Relaxed structures from a DFT study of Hf(N(CH3)2)3(NH3)Cp adsorbed on Hf/N-terminated HfN(100)

They can include metastable forms and reference structures, such as a clean host or a free molecule. Learned potentials proposed many of the starting structures, and made any amorphous part.

A slab (C11H26Hf61N64), relaxed in rev-vdW-DF2 with the first 60 atoms held:
162
Lattice="13.205 0 0 -6.2141 11.6514 0 0 0 27.5" pbc="T T F"
N 0.01 0 6
Hf 8.166 0.388 6
N 3.117 0.777 6
Hf 11.273 1.165 6
N 6.224 1.554 6
Hf 1.175 1.942 6
N 9.331 2.33 6
Hf 4.282 2.719 6
N -0.767 3.107 6
Hf 7.389 3.495 6
N 2.34 3.884 6
Hf 10.496 4.272 6
N 5.447 4.661 6
Hf 0.398 5.049 6
N 8.554 5.437 6
Hf 3.505 5.826 6
N -1.544 6.214 6
Hf 6.613 6.603 6
N 1.563 6.991 6
Hf -3.485 7.379 6
N 4.671 7.768 6
Hf -0.378 8.156 6
N 7.778 8.544 6
Hf 2.729 8.933 6
N -2.32 9.321 6
Hf 5.836 9.71 6
N 0.787 10.098 6
Hf -4.262 10.486 6
N 3.894 10.875 6
Hf -1.155 11.263 6
Hf 0.01 0 8.265
N 8.166 0.388 8.265
Hf 3.117 0.777 8.265
N 11.273 1.165 8.265
Hf 6.224 1.554 8.265
N 1.175 1.942 8.265
Hf 9.331 2.33 8.265
N 4.282 2.719 8.265
Hf -0.767 3.107 8.265
N 7.389 3.495 8.265
Hf 2.34 3.884 8.265
N 10.496 4.272 8.265
Hf 5.447 4.661 8.265
N 0.398 5.049 8.265
Hf 8.554 5.437 8.265
N 3.505 5.826 8.265
Hf -1.544 6.214 8.265
N 6.613 6.603 8.265
Hf 1.563 6.991 8.265
N -3.485 7.379 8.265
Hf 4.671 7.768 8.265
N -0.378 8.156 8.265
Hf 7.778 8.544 8.265
N 2.729 8.933 8.265
Hf -2.32 9.321 8.265
N 5.836 9.71 8.265
Hf 0.787 10.098 8.265
N -4.262 10.486 8.265
Hf 3.894 10.875 8.265
N -1.155 11.263 8.265
Hf 11.253 1.166 10.524
Hf 1.173 1.942 10.529
Hf 4.3 2.707 10.523
Hf 7.399 3.463 10.533
Hf 10.485 4.249 10.528
Hf 0.4 5.048 10.526
Hf 3.504 5.827 10.529
Hf 6.615 6.603 10.531
Hf -3.487 7.381 10.524
Hf -0.363 8.178 10.528
Hf 2.718 8.95 10.523
Hf 5.836 9.71 10.532
Hf -4.262 10.484 10.53
Hf -1.122 11.27 10.534
N 0.003 0.002 10.569
N 3.127 0.774 10.566
N 6.215 1.559 10.56
N 9.332 2.327 10.571
N -0.772 3.104 10.558
N 2.349 3.878 10.564
N 5.454 4.653 10.563
N 8.552 5.426 10.564
N -1.545 6.215 10.574
N 1.564 6.997 10.557
N 4.665 7.772 10.566
N 7.779 8.544 10.554
N -2.311 9.329 10.564
N 0.79 10.099 10.573
N 3.886 10.88 10.6
Hf 8.147 0.4 10.696
Hf 3.103 0.775 12.709
Hf -0.752 3.105 12.707
Hf 2.332 3.888 12.707
Hf 5.441 4.672 12.706
Hf 8.554 5.455 12.704
Hf -1.536 6.21 12.708
Hf 1.573 6.977 12.705
Hf 4.685 7.753 12.711
Hf 7.777 8.544 12.715
Hf -2.336 9.314 12.704
Hf -6.185 11.645 12.715
N 11.299 1.165 12.784
N 4.258 2.732 12.785
N 7.391 3.531 12.806
N 10.51 4.284 12.816
N -0.382 8.139 12.816
N 2.742 8.909 12.782
Hf 3.923 10.857 12.765
N -1.186 11.247 12.817
Hf 6.21 1.561 12.866
N 1.177 1.94 12.865
Hf 9.342 2.336 12.884
N 0.395 5.051 12.857
N 3.507 5.823 12.866
N 6.618 6.6 12.867
N -3.477 7.375 12.853
N 5.839 9.705 12.865
Hf 0.788 10.087 12.886
N -4.258 10.482 12.866
N 8.17 0.386 13.006
N 5.984 1.73 15.149
H 6.646 3.76 15.146
H 11.361 1.156 15.203
H 3.859 1.664 15.235
N 9.558 2.307 15.174
H 4.875 3.538 15.245
H 2.83 8.928 15.203
N 0.93 9.903 15.168
Hf 7.985 0.522 15.251
H 1.436 7.835 15.342
H -1.199 10.106 15.309
H 4.66 0.071 15.35
H 11.595 2.91 15.359
H 8.266 3.997 15.406
H 10.001 4.363 15.475
H -0.588 8.464 15.545
C 4.741 1.116 15.646
C 10.926 2.058 15.645
C 5.859 3.135 15.576
C 1.827 8.842 15.637
C 9.229 3.622 15.762
C -0.376 9.531 15.752
H 4.515 11.022 15.815
N 3.603 11.12 16.271
H 3.345 10.199 16.63
H 4.652 1.187 16.747
H 5.876 3.247 16.678
H 1.886 8.817 16.746
H 10.972 1.999 16.751
H -0.404 9.67 16.848
H 9.199 3.586 16.866
H 9.953 0.045 17.128
H 6.173 0.013 17.42
H 7.475 2.378 17.432
C 7.19 0.176 17.768
C 7.875 1.43 17.781
C 8.998 1.296 18.637
C 1.683 10.942 18.624
H 9.705 2.084 18.892
H 1.4 9.915 18.854
C 2.787 11.633 19.156
H 3.525 11.223 19.845

A slab (C11H26Hf61N64), relaxed in rev-vdW-DF2 with the first 60 atoms held:
162
Lattice="13.205 0 0 -6.2141 11.6514 0 0 0 27.5" pbc="T T F"
N 0.01 0 6
Hf 8.166 0.388 6
N 3.117 0.777 6
Hf 11.273 1.165 6
N 6.224 1.554 6
Hf 1.175 1.942 6
N 9.331 2.33 6
Hf 4.282 2.719 6
N -0.767 3.107 6
Hf 7.389 3.495 6
N 2.34 3.884 6
Hf 10.496 4.272 6
N 5.447 4.661 6
Hf 0.398 5.049 6
N 8.554 5.437 6
Hf 3.505 5.826 6
N -1.544 6.214 6
Hf 6.613 6.603 6
N 1.563 6.991 6
Hf -3.485 7.379 6
N 4.671 7.768 6
Hf -0.378 8.156 6
N 7.778 8.544 6
Hf 2.729 8.933 6
N -2.32 9.321 6
Hf 5.836 9.71 6
N 0.787 10.098 6
Hf -4.262 10.486 6
N 3.894 10.875 6
Hf -1.155 11.263 6
Hf 0.01 0 8.265
N 8.166 0.388 8.265
Hf 3.117 0.777 8.265
N 11.273 1.165 8.265
Hf 6.224 1.554 8.265
N 1.175 1.942 8.265
Hf 9.331 2.33 8.265
N 4.282 2.719 8.265
Hf -0.767 3.107 8.265
N 7.389 3.495 8.265
Hf 2.34 3.884 8.265
N 10.496 4.272 8.265
Hf 5.447 4.661 8.265
N 0.398 5.049 8.265
Hf 8.554 5.437 8.265
N 3.505 5.826 8.265
Hf -1.544 6.214 8.265
N 6.613 6.603 8.265
Hf 1.563 6.991 8.265
N -3.485 7.379 8.265
Hf 4.671 7.768 8.265
N -0.378 8.156 8.265
Hf 7.778 8.544 8.265
N 2.729 8.933 8.265
Hf -2.32 9.321 8.265
N 5.836 9.71 8.265
Hf 0.787 10.098 8.265
N -4.262 10.486 8.265
Hf 3.894 10.875 8.265
N -1.155 11.263 8.265
Hf 8.174 0.356 10.525
Hf 11.264 1.141 10.527
Hf 1.178 1.941 10.527
Hf 4.278 2.717 10.529
Hf 7.396 3.49 10.527
Hf 10.5 4.271 10.523
Hf 0.417 5.071 10.53
Hf 3.497 5.856 10.53
Hf 6.601 6.612 10.519
Hf -3.483 7.376 10.533
Hf -0.346 8.161 10.532
Hf 5.809 9.703 10.525
Hf -4.266 10.486 10.534
Hf -1.142 11.252 10.523
N 3.123 0.77 10.562
N 6.231 1.544 10.559
N 9.332 2.316 10.558
N -0.763 3.107 10.574
N 2.345 3.894 10.564
N 5.444 4.667 10.561
N 8.548 5.44 10.555
N -1.533 6.22 10.564
N 1.567 6.993 10.581
N 4.665 7.774 10.606
N 7.77 8.546 10.567
N -2.312 9.317 10.564
N 0.784 10.098 10.566
N 3.894 10.872 10.571
N -6.211 11.644 10.566
Hf 2.728 8.934 10.699
Hf 0.028 0 12.716
Hf 3.111 0.78 12.71
Hf 6.216 1.566 12.699
Hf 9.334 2.35 12.699
Hf -0.761 3.104 12.709
Hf 2.349 3.864 12.712
Hf 5.465 4.63 12.694
Hf 8.565 5.426 12.702
Hf -1.559 6.202 12.705
Hf 7.79 8.537 12.718
Hf -2.343 9.319 12.703
N 8.164 0.422 12.788
N 11.287 1.181 12.812
N 0.396 5.034 12.82
N 3.528 5.795 12.795
N 6.635 6.578 12.774
N -0.409 8.141 12.806
N 5.87 9.713 12.778
N -1.176 11.271 12.807
N 1.171 1.944 12.86
N 4.284 2.714 12.866
N 7.395 3.489 12.865
N 10.508 4.265 12.861
Hf 1.575 6.982 12.909
N -3.486 7.372 12.873
Hf 4.705 7.762 12.87
N 2.723 8.942 12.932
Hf 0.767 10.106 12.864
N -4.263 10.484 12.868
Hf 3.9 10.882 12.887
H 4.969 6.458 14.837
H 7.61 0.552 15.131
H 7.455 7.363 15.121
Hf 2.67 9.027 15.133
N 0.643 10.228 15.13
H 9.124 1.213 15.216
N 1.59 6.815 15.216
H -0.844 8.714 15.182
N 3.998 11.001 15.181
H 6.078 11.492 15.235
H 1.897 4.704 15.286
H 3.401 5.666 15.325
H -0.535 7.1 15.256
H 5.712 9.74 15.316
H 5.858 0.422 15.431
C 5.234 7.328 15.455
H -1.42 10.337 15.607
C 5.365 10.722 15.639
C 0.635 11.607 15.627
C 9.928 0.682 15.746
H 10.828 1.321 15.669
H 0.005 5.483 15.713
C 2.366 5.647 15.666
C 6.599 7.638 15.743
C -0.571 9.63 15.705
C 0.254 6.559 15.789
C 4.466 7.72 16.615
H 6.997 0.037 16.729
H 5.453 10.792 16.739
H 9.648 0.643 16.82
H 2.362 5.543 16.773
H -0.476 9.401 16.789
H 0.187 6.83 16.865
H 3.515 7.27 16.898
C 6.668 8.217 17.021
H 7.573 8.586 17.503
N 2.275 9.445 17.487
C 5.372 8.258 17.562
H 1.624 10.217 17.665
H 3.179 9.693 17.905
H 1.925 8.635 18.008
H 5.121 8.615 18.562

A slab (C11H26Hf61N64), relaxed in rev-vdW-DF2 with the first 60 atoms held:
162
Lattice="13.205 0 0 -6.2141 11.6514 0 0 0 27.5" pbc="T T F"
N 0.01 0 6
Hf 8.166 0.388 6
N 3.117 0.777 6
Hf 11.273 1.165 6
N 6.224 1.554 6
Hf 1.175 1.942 6
N 9.331 2.33 6
Hf 4.282 2.719 6
N -0.767 3.107 6
Hf 7.389 3.495 6
N 2.34 3.884 6
Hf 10.496 4.272 6
N 5.447 4.661 6
Hf 0.398 5.049 6
N 8.554 5.437 6
Hf 3.505 5.826 6
N -1.544 6.214 6
Hf 6.613 6.603 6
N 1.563 6.991 6
Hf -3.485 7.379 6
N 4.671 7.768 6
Hf -0.378 8.156 6
N 7.778 8.544 6
Hf 2.729 8.933 6
N -2.32 9.321 6
Hf 5.836 9.71 6
N 0.787 10.098 6
Hf -4.262 10.486 6
N 3.894 10.875 6
Hf -1.155 11.263 6
Hf 0.01 0 8.265
N 8.166 0.388 8.265
Hf 3.117 0.777 8.265
N 11.273 1.165 8.265
Hf 6.224 1.554 8.265
N 1.175 1.942 8.265
Hf 9.331 2.33 8.265
N 4.282 2.719 8.265
Hf -0.767 3.107 8.265
N 7.389 3.495 8.265
Hf 2.34 3.884 8.265
N 10.496 4.272 8.265
Hf 5.447 4.661 8.265
N 0.398 5.049 8.265
Hf 8.554 5.437 8.265
N 3.505 5.826 8.265
Hf -1.544 6.214 8.265
N 6.613 6.603 8.265
Hf 1.563 6.991 8.265
N -3.485 7.379 8.265
Hf 4.671 7.768 8.265
N -0.378 8.156 8.265
Hf 7.778 8.544 8.265
N 2.729 8.933 8.265
Hf -2.32 9.321 8.265
N 5.836 9.71 8.265
Hf 0.787 10.098 8.265
N -4.262 10.486 8.265
Hf 3.894 10.875 8.265
N -1.155 11.263 8.265
Hf 8.131 0.378 10.531
Hf 11.271 1.169 10.525
Hf 1.194 1.928 10.526
Hf 4.284 2.682 10.54
Hf 7.371 3.474 10.52
Hf 10.498 4.271 10.521
Hf 0.388 5.051 10.525
Hf 3.505 5.824 10.523
N -1.546 6.229 10.549
Hf 6.606 6.606 10.523
Hf -3.472 7.407 10.504
Hf -0.393 8.194 10.537
Hf 2.711 8.94 10.52
Hf 5.839 9.707 10.526
Hf -4.224 10.494 10.546
N 3.124 0.77 10.626
N 6.222 1.551 10.557
N 9.321 2.323 10.553
N -0.756 3.099 10.571
N 2.342 3.876 10.57
N 5.441 4.65 10.558
N 8.553 5.442 10.566
N 1.553 7 10.563
N 4.66 7.771 10.558
N 7.788 8.551 10.562
N -2.318 9.328 10.629
N 0.787 10.097 10.564
N 3.884 10.878 10.554
N -6.194 11.649 10.568
Hf -1.153 11.269 10.733
Hf 9.348 2.337 12.695
Hf -0.778 3.114 12.726
Hf 2.327 3.917 12.708
Hf 5.435 4.678 12.704
Hf 8.548 5.438 12.695
Hf -1.543 6.186 12.692
Hf 1.562 6.975 12.704
N -3.514 7.347 12.717
Hf 4.674 7.763 12.703
Hf 7.746 8.537 12.711
Hf 3.913 10.874 12.693
Hf 6.968 11.643 12.706
N 8.207 0.404 12.793
Hf 6.237 1.585 12.844
N 1.148 1.953 12.761
N 4.26 2.754 12.823
N 7.396 3.522 12.789
N -0.38 8.129 12.815
N 2.747 8.918 12.791
N -4.291 10.481 12.84
Hf 3.101 0.784 12.934
N 11.269 1.166 12.858
N 10.485 4.279 12.856
N 0.394 5.053 12.861
N 3.501 5.831 12.858
N 6.615 6.597 12.853
N 5.827 9.705 12.864
Hf 0.817 10.093 12.856
Hf -2.333 9.281 12.981
N -1.111 11.251 13.091
H 1.488 1.841 14.974
H 8.495 1.372 15.142
N 6.408 1.793 15.142
H -1.326 6.965 15.066
H 8.461 8.161 15.138
N -2.658 8.628 15.068
N 1.073 10.037 15.141
H 2.746 11.359 15.092
N 2.28 1.2 15.157
H 6.01 3.885 15.2
H -3.077 6.539 15.195
H 1.623 7.979 15.232
H 4.559 2.844 15.326
H 8.075 3.101 15.312
H -4.32 9.898 15.346
Hf -0.73 11.392 15.342
H -0.128 8.326 15.447
H 3.144 9.638 15.362
C -2.301 7.293 15.487
H 1.892 0.351 15.584
C 7.782 2.069 15.596
C 5.61 2.93 15.626
C -3.979 8.881 15.581
C 2.414 10.441 15.593
C 0.875 8.683 15.676
H 2.884 1.625 15.864
H -2.193 7.19 16.591
H 7.892 1.992 16.695
H 5.676 3.049 16.724
H -4.068 8.711 16.676
H 2.46 10.62 16.685
H 1.036 8.639 16.77
H -3.398 10.863 17.061
C -2.353 11.093 17.236
H -1.435 9.058 17.373
C 4.416 0.73 17.477
H 3.881 1.676 17.501
C -1.327 10.134 17.454
C 5.777 0.561 17.831
C -0.148 10.834 17.817
H 6.474 1.355 18.083
H 0.813 10.388 18.057
